Simulation summary

Task: estimate the PBEsol+SOC result for NpSbTe (space group P4/nmm).
Answer: electronic DOS in a window of about ±0.4 eV centered on the Fermi energy 1.907 states/eV per atom, highest spin magnetic moment among all atomic sites 3.341 μB and maximum absolute site-resolved orbital moment m_orb 3.405 μB

Task: estimate the HSE12 result for Ga2Cu4LaCa2 (space group C2/m).
Answer: electronic DOS in a window of about ±0.2 eV centered on the Fermi energy 0.394 states/eV per atom

Q: What does DFT (PBEsol) give for the (100) surface of La2AgCu (space group Pmn21) (7.0 Å film)?
A: The surface energy per unit area is 1.0 J/m².

Q: What does optB86b-vdW give for Zn substituting for Al in In4AlP4As (space group I-4m2) (1 in 5) (remark: doubtful: it includes the strain energy of another functional's geometry)?
A: The substitutional energy is 1.3 eV.

Task: estimate the r2SCAN meta-GGA result for neutral antisite tungsten on the molybdenum sublattice (next to 8 Mo) in ordered W0.25Mo0.75 (space group P4/mmm) (32-atom simulation cell, Mo-rich chemical potentials).
Answer: formation enthalpy 0.0 eV

Task: estimate the r2SCAN meta-GGA result for a slab cut parallel to the (10-10) plane of Cu2Pd3Mg (roughly 7 Å in thickness, a {211} face of the cubic parent, outermost copper substituted with nickel) (remark: doubtful: the cell isn't fully relaxed).
Answer: magnetization M 0.2 Bohr magnetons per atom

Q: What does r2SCAN meta-GGA give for the (110) surface of TaPtAl (space group F-43m) (6.4 Å film)?
A: The calculated bandgap energy is 0.0 eV.

Q: What does HSE06 hybrid DFT give for the TaScO4 (100) surface (space group Pmn2_1) (film thickness 5.9 Å)?
A: The ionisation energy is 7.9 eV.

Q: What does DFT-LDA give for a substitutional fluorine impurity at the oxygen site (4-fold site) in NbHf2ScO8 (space group C2) (site fraction 1/16) (remark: doubtful: it includes the strain energy of another functional's geometry)?
A: The substitutional energy is 0.3 eV.

Task: estimate the DFT (PBEsol) result for the Au2Pd5Sb (100) surface (space group I4/mmm) (film thickness 4.1 Å) (remark: doubtful).
Answer: electronic DOS in a window of about ±0.2 eV centered on the Fermi energy 0.588 states/eV per atom

Q: What does r2SCAN+rVV10 give for a substitutional indium impurity at the tin site (site 2 of 2) in Sn3Ca9O2 (space group P-3m1) (site fraction 1/6)?
A: The substitutional energy is 1.1 eV.

Q: What does HSEsol give for the (100) surface of BaMg2PtAu (space group I4mm) (4.4 Å film) (remark: doubtful)?
A: The electronic DOS in a window of about ±0.2 eV centered on the Fermi energy is 0.591 states/eV per atom.

Task: estimate the HSE06 hybrid DFT result for the Ti4SbN2S (11-20) surface (space group P-6m2) (film thickness 4.8 Å) (remark: doubtful: it includes the strain energy of another functional's geometry).
Answer: surface energy per unit area 1.5 J/m²

Q: What does r2SCAN+SOC give for TiPt5Au3 (space group Imm2) (remark: doubtful: it includes the strain energy of another functional's geometry)?
A: The mixing energy relative to TiPt8 and TiAu8 in the I4/mmm structure is 6.453 meV per atom.

Task: estimate the r2SCAN meta-GGA result for Ni3Pt3Co (space group Imm2).
Answer: heat of formation -0.1 eV per atom

Q: What does HSEsol give for a neutral copper monovacancy in CuO (space group I4/m) (supercell of 32 atoms)?
A: The electronic DOS in a window of about ±0.4 eV centered on the Fermi energy is 0.344 states/eV per atom.